Relaxed structures from a DFT study of these cases:
- interstitial S in WN (Pm-3m); S takes a site of N and pushes that atom out
- a neutral N vacancy in WN (Pm-3m)
- S trapped at a vacancy of N in WN (Pm-3m)
- a neutral W vacancy in WN (Pm-3m)
- S trapped at a vacancy of W in WN (Pm-3m)
- S migration by the interstitial mechanism in WN (Pm-3m); at rest S takes a site of N and pushes that atom out

They can include metastable forms, forms that only their symmetry keeps from distorting, and reference structures, such as a clean host or a free molecule. Many lattices were held, and may come from another functional. Learned potentials proposed many of the starting structures, and made any amorphous part.

A supercell (48 N, 1 S and 48 W atoms), relaxed in r2SCAN:
97
Lattice="8.2168 0 8.2168 0 8.2168 8.2168 -8.2168 0 8.2168" pbc="T T T"
N -0.008 0.008 2.085
W -0.043 2.055 2.265
N 2.053 0.003 4.111
W -2.075 2.056 4.13
N 0.007 2.055 4.199
W 3.937 2.056 6.144
W -2.047 0.006 6.17
N 4.105 0.007 6.164
W -0.021 2.055 6.194
W -2.047 4.105 6.17
N 0.003 4.116 6.169
N -6.137 0.008 8.213
N 6.129 0.006 8.22
W -5.95 2.055 8.177
N -4.017 2.055 8.225
W -2.019 2.056 8.195
N 0.003 2.055 8.222
W 2.027 2.056 8.222
N 4.02 2.06 8.217
N -2.052 4.117 8.223
N 2.045 4.117 8.214
N -0.003 6.184 8.217
W 2.049 6.176 8.233
W 5.965 2.055 8.398
W 0 2.056 10.248
N -4.109 0.004 10.269
W 6.141 0.003 10.28
W -4.115 2.055 10.303
W 4.077 2.055 10.29
W -6.162 4.115 10.276
N -4.109 4.107 10.269
W -2.051 4.123 10.274
N -0.006 4.116 10.261
W 2.041 4.135 10.261
N 4.092 4.114 10.278
W 6.14 4.108 10.279
W 0.009 6.176 10.268
W 4.092 6.169 10.269
W 2.055 8.213 10.276
W -2.075 2.056 12.15
N -0.003 2.056 12.241
N -2.056 0.007 12.324
W -6.13 2.056 12.323
N -4.108 2.055 12.328
W 2.067 2.055 12.297
N 4.103 2.055 12.323
N -6.164 4.108 12.327
N -2.057 4.104 12.323
N 2.057 4.115 12.312
N 6.15 4.116 12.331
W -2.059 6.15 12.321
N -4.114 6.157 12.323
N -0.004 6.166 12.322
W 2.047 6.168 12.305
N 4.103 6.171 12.323
N -2.066 8.212 12.331
W 0.174 2.055 14.191
N 0.001 0.005 14.346
N -2.092 2.056 14.342
N 0 4.105 14.345
W 4.125 2.056 14.361
W -6.158 4.127 14.385
N -4.113 4.105 14.38
W 2.057 4.112 14.361
N 4.113 4.115 14.371
W -2.055 4.264 14.38
W 0.002 6.147 14.376
W -4.116 6.15 14.375
W 4.101 6.178 14.375
W 6.162 8.065 14.38
N -4.104 8.214 14.371
N 0.004 8.211 14.386
W 2.059 8.201 14.385
S -0.001 2.059 16.435
N -2.089 4.104 16.436
N 2.08 4.103 16.429
N -0.003 6.145 16.434
N -4.114 6.166 16.433
W -2.061 6.15 16.436
W 2.049 6.152 16.45
N 4.102 6.162 16.433
W 6.156 6.177 16.436
N -2.052 8.211 16.44
N 2.045 8.211 16.431
N -0.009 4.103 18.518
W 0.009 6.151 18.485
W 4.092 6.159 18.485
W -2.051 8.205 18.491
N -0.006 8.212 18.478
W 2.041 8.193 18.478
N 4.092 8.214 18.495
W -2.059 6.178 20.538
N -0.004 6.162 20.539
W 2.047 6.16 20.522
N 2.057 8.213 20.529
W 0.002 6.18 22.593
W 2.058 8.216 22.578

A supercell (47 N, 1 S and 48 W atoms), relaxed in r2SCAN:
96
Lattice="8.2168 0 8.2168 0 8.2168 8.2168 -8.2168 0 8.2168" pbc="T T T"
S 0 0.001 2.063
N -2.085 0 4.106
N 2.086 0 4.106
N 0 2.086 4.105
N 0 0 6.148
W -6.16 -0.001 6.175
N -4.108 0 6.166
W -2.056 0 6.156
W 2.057 -0.001 6.156
N 4.109 0 6.166
W 6.161 0 6.175
W -4.108 2.055 6.165
W 0 2.057 6.156
W 4.109 2.055 6.166
W -2.056 4.108 6.166
N 0 4.108 6.165
W 2.057 4.109 6.166
W 0 6.159 6.175
N -6.131 0 8.225
N -2.046 0 8.214
N 2.047 0 8.214
N 6.131 0 8.225
W -2.048 2.047 8.211
N 0 2.047 8.214
W 2.048 2.048 8.211
W -6.153 2.064 8.215
N -4.102 2.058 8.22
N 4.102 2.057 8.22
N -2.057 4.102 8.22
N 2.058 4.102 8.22
N 0 6.131 8.226
W -2.063 6.153 8.215
W -5.951 0 10.273
N -4.018 0 10.275
N 0 0 10.274
W 2.025 0 10.274
N 4.018 0 10.275
W 5.952 -0.001 10.273
W 0.001 2.024 10.274
W -4.097 2.079 10.274
W 4.097 2.079 10.274
N 0 4.018 10.272
W -6.138 4.119 10.274
N -4.108 4.108 10.274
W -2.078 4.097 10.274
W 2.079 4.097 10.274
N 4.109 4.108 10.273
W 6.138 4.12 10.274
W 0 5.952 10.274
W -4.119 6.137 10.274
W 4.12 6.137 10.274
N -2.047 0 12.333
N 2.047 0 12.333
W -2.047 2.048 12.337
N 0 2.047 12.333
W 2.048 2.048 12.336
W -6.153 2.063 12.333
N -4.102 2.057 12.328
N 4.103 2.057 12.327
W 6.154 2.063 12.333
N -6.159 4.114 12.327
N -2.057 4.102 12.327
N 2.058 4.102 12.327
N 6.16 4.114 12.327
N 0 6.131 12.322
W -6.168 6.169 12.337
N -4.114 6.159 12.327
W -2.063 6.154 12.333
W 2.064 6.154 12.333
N 4.115 6.159 12.327
W 6.169 6.169 12.336
N 0 0 14.401
W 0 2.057 14.391
N -4.108 4.108 14.382
W -2.056 4.108 14.382
N 0.001 4.108 14.382
W 2.057 4.109 14.382
N 4.109 4.108 14.382
W -4.108 6.161 14.382
W 0.001 6.159 14.373
W 4.109 6.161 14.382
W -2.064 2.063 16.431
N 0 2.085 16.441
N -2.057 4.114 16.437
N 2.058 4.114 16.437
W -6.153 6.153 16.431
N -4.102 6.159 16.437
W -2.047 6.168 16.428
N 0 6.169 16.431
W 2.048 6.169 16.427
N 4.102 6.159 16.437
W 0.001 2.264 18.488
N 0 4.199 18.491
W 0 6.192 18.491
W -2.025 8.216 18.491
N 0 6.169 20.55

A supercell (48 N, 1 S and 47 W atoms), relaxed in r2SCAN:
96
Lattice="8.2168 0 8.2168 0 8.2168 8.2168 -8.2168 0 8.2168" pbc="T T T"
N -0.161 0.05 2.055
W -0.051 1.997 2.055
W -2.056 2.049 4.118
N -0.004 2.04 4.112
W 2.053 2.003 4.159
N 2.052 0.048 4.268
W -2.056 0.003 6.163
W 6.161 0.002 6.163
W -4.104 2.045 6.162
W -0.008 2.045 6.165
W 4.113 2.045 6.165
W -2.056 4.1 6.163
N -0.002 4.106 6.164
W -0.001 6.156 6.163
N -6.164 0.049 8.059
W -6.164 2.004 8.168
N -4.107 2.04 8.215
W -2.055 2.049 8.209
W 6.161 2.049 8.209
N 0 2.073 8.22
W 2.053 2.096 8.229
N 4.105 2.073 8.22
N -2.056 4.108 8.217
N 2.053 4.139 8.215
N -0.011 6.181 8.209
N 2.053 0.009 8.258
N -3.951 0.05 10.271
N 0.038 0.009 10.272
W 2.053 0.002 10.272
N 4.067 0.009 10.271
W -4.06 1.997 10.272
W 0.01 2.1 10.272
W 4.096 2.1 10.272
W -6.164 4.041 10.272
N -4.114 4.1 10.271
W -2.075 4.093 10.272
N -0.003 4.14 10.271
W 2.052 4.126 10.272
N 4.109 4.141 10.271
W 6.181 4.092 10.272
W -4.124 6.142 10.272
W -0.061 6.26 10.272
S 2.053 7.385 10.272
N 2.053 0.008 12.286
N -4.107 2.04 12.328
W -2.055 2.049 12.335
N 0 2.073 12.324
W 2.053 2.096 12.315
N 4.106 2.073 12.324
N -6.164 4.102 12.322
N -2.056 4.108 12.326
N 2.052 4.139 12.329
N 6.161 4.108 12.326
W -6.164 6.144 12.312
N -4.113 6.138 12.324
W -2.057 6.161 12.328
N -0.01 6.183 12.335
N 4.116 6.182 12.335
W 6.163 6.16 12.328
N -2.088 8.215 12.333
W 2.052 6.257 12.391
N -4.103 8.213 14.349
W -0.008 2.045 14.379
W -6.164 4.096 14.36
N -4.11 4.106 14.38
W -2.056 4.1 14.38
N -0.002 4.106 14.38
W 2.053 4.096 14.4
N 4.107 4.106 14.379
W -4.11 6.157 14.38
W -0.002 6.156 14.381
W 4.107 6.157 14.38
N -0.009 8.213 14.411
N 4.114 8.213 14.411
W 2.053 8.202 14.464
N -0.004 2.04 16.432
N -2.055 4.108 16.434
N 2.053 4.102 16.438
N 0.001 6.139 16.437
W 2.053 6.144 16.449
N 4.104 6.139 16.437
N -4.102 6.182 16.426
W -2.054 6.16 16.433
W 6.159 6.16 16.432
W -6.164 6.257 16.371
N -2.024 8.215 16.427
N 6.129 8.215 16.427
N 0.003 4.1 18.489
W 0.013 6.142 18.488
W -4.05 6.26 18.488
W -1.968 8.196 18.488
W 6.072 8.196 18.489
N 0.001 6.138 20.54
N -2.024 8.215 20.55
W 2.053 8.202 22.513
N -0.009 8.213 22.566

A supercell (48 N, 1 S and 47 W atoms), relaxed in r2SCAN:
96
Lattice="8.2168 0 8.2168 0 8.2168 8.2168 -8.2168 0 8.2168" pbc="T T T"
W -2.055 2.048 4.124
N -0.017 2.033 4.124
W 2.053 1.93 4.362
W -4.097 2.046 6.16
W -0.015 2.047 6.167
W 4.12 2.046 6.167
N -0.004 4.106 6.17
N -4.094 2.034 8.203
W -2.056 2.048 8.203
N 0.002 2.073 8.22
W 2.053 2.076 8.24
N 4.104 2.073 8.22
N -2.047 4.106 8.215
N 2.053 4.122 8.22
W -2.05 6.164 8.214
N 0 6.182 8.218
W 2.053 0.02 10.272
S -6.163 1.772 10.272
W -3.856 1.938 10.272
W 7.963 1.938 10.272
W 0.027 2.077 10.272
W 4.079 2.078 10.272
N -4.096 4.073 10.272
W -2.042 4.134 10.272
N 0.002 4.124 10.272
N 4.104 4.124 10.272
W 2.053 4.168 10.272
W -4.116 6.101 10.272
W -0.04 6.253 10.272
N -0.109 8.195 10.271
N -4.095 2.034 12.341
W -2.056 2.048 12.341
N 0.002 2.073 12.323
W 2.053 2.077 12.303
N 4.104 2.073 12.323
N -6.164 4.071 12.341
N -2.047 4.106 12.328
N 2.053 4.123 12.324
N 6.153 4.106 12.328
W -6.164 6.101 12.315
N -4.11 6.139 12.325
W -2.05 6.164 12.33
N 0.001 6.182 12.326
N 4.106 6.183 12.325
W 6.156 6.164 12.33
N -2.092 8.208 12.334
W 2.053 6.239 12.372
N 2.053 8.194 12.433
N -4.101 8.208 14.343
W -0.015 2.047 14.377
W -6.164 4.134 14.394
N -4.107 4.106 14.387
W -2.056 4.13 14.38
N -0.004 4.106 14.373
W 2.053 4.134 14.367
N 4.109 4.106 14.373
W 6.161 4.13 14.38
W -4.105 6.165 14.381
W -0.006 6.165 14.38
W 4.112 6.165 14.379
W 8.211 6.165 14.381
W -2.055 8.198 14.38
N -0.01 8.208 14.417
N 4.116 8.208 14.417
W 6.162 8.198 14.38
W 2.052 8.199 14.469
W 2.053 1.93 16.182
N -6.163 8.194 16.327
W -2.055 2.048 16.42
N -0.017 2.034 16.42
N -2.064 4.106 16.432
N 2.053 4.071 16.419
N 0 6.139 16.436
W 2.053 6.101 16.445
N 4.107 6.139 16.435
W -6.164 6.239 16.389
N -4.111 6.183 16.435
W -2.061 6.164 16.431
N -2.018 8.208 16.427
N 6.125 8.208 16.427
N 2.053 8.204 16.471
W -2.068 4.134 18.489
N -0.015 4.073 18.488
W 2.053 4.21 18.489
W 0.005 6.101 18.489
W -4.07 6.254 18.489
N -4.001 8.195 18.488
W -1.967 8.199 18.489
N 0.036 8.206 18.488
N 4.071 8.206 18.488
W 6.074 8.2 18.489
N 0 6.139 20.542
N 2.053 8.204 20.506
N -2.018 8.208 20.551
W 2.052 8.198 22.508
N -0.01 8.207 22.56

A supercell (48 N, 1 S and 47 W atoms), relaxed in r2SCAN:
96
Lattice="8.2168 0 8.2168 0 8.2168 8.2168 -8.2168 0 8.2168" pbc="T T T"
N -2.048 -0.001 4.103
W -2.038 2.063 4.106
N 0.001 2.093 4.122
W 2.059 1.934 4.213
N -4.097 -0.001 6.135
W 2.096 0.002 6.213
N 4.12 -0.001 6.191
W -0.001 2.026 6.163
W -2.029 4.124 6.162
N 0 4.106 6.164
W 2.032 4.114 6.152
W -6.159 1.933 8.111
N 2.05 0 8.237
N 6.169 -0.001 8.223
N -4.111 2.041 8.216
W -2.065 2.04 8.22
N -0.003 2.058 8.217
W 2.055 2.077 8.229
N 4.115 2.068 8.218
N -2.071 4.093 8.215
N 2.055 4.112 8.217
N -0.003 6.113 8.212
W -2.05 6.151 8.208
W -2.005 0.002 10.271
W 2.042 0.017 10.271
N 4.107 0.003 10.271
W 6.143 0.01 10.271
W -4.028 1.913 10.271
W 0.012 2.037 10.271
W 4.106 2.037 10.271
N -6.158 2.171 10.271
N -0.014 4.016 10.268
N -4.12 4.104 10.271
W -2.146 4.082 10.271
W 2.111 4.145 10.271
N 4.105 4.123 10.271
W 6.104 4.143 10.271
W -0.068 5.943 10.271
S 0.279 8.169 10.271
N 2.05 0 12.305
N -4.111 2.041 12.327
W -2.065 2.04 12.322
N -0.003 2.058 12.326
W 2.056 2.077 12.313
N 4.115 2.068 12.324
N -6.167 4.105 12.328
N -2.071 4.093 12.327
N 2.056 4.113 12.325
N 6.152 4.114 12.326
W -6.169 6.139 12.323
N -0.003 6.112 12.33
N -4.106 6.161 12.325
W -2.05 6.151 12.334
N 4.104 6.179 12.326
W 6.15 6.172 12.34
W 2.053 6.218 12.368
N 2.042 8.203 12.373
W 2.096 0.002 14.329
W -0.001 2.026 14.379
W -4.118 2.076 14.378
W 4.099 2.076 14.381
N -4.109 4.106 14.379
W -2.029 4.124 14.38
N 0 4.106 14.377
W 2.032 4.115 14.39
N 4.108 4.106 14.38
W -4.104 6.141 14.383
W 4.113 6.141 14.377
W -0.015 6.19 14.378
W -2.071 8.203 14.365
N -0.002 8.214 14.39
W 6.146 8.203 14.393
W -2.038 2.063 16.436
N 0.001 2.094 16.42
N -2.064 4.115 16.433
N 2.051 4.104 16.431
W 2.048 6.138 16.436
W -6.164 6.217 16.391
N -4.113 6.179 16.433
W -2.067 6.172 16.419
N -0.006 6.16 16.432
N 4.111 6.161 16.434
N -6.175 8.203 16.386
N -2.039 8.214 16.427
W -0.087 2.17 18.488
N -0.019 4.156 18.488
W 2.099 4.244 18.488
W -0.007 6.143 18.488
W 4.114 6.177 18.488
W -4.09 6.268 18.488
N -4.084 8.204 18.488
N 0.017 8.202 18.488
N -0.006 6.16 20.544
N -2.039 8.213 20.549
W -0.015 6.19 22.597
N -0.002 8.214 22.585
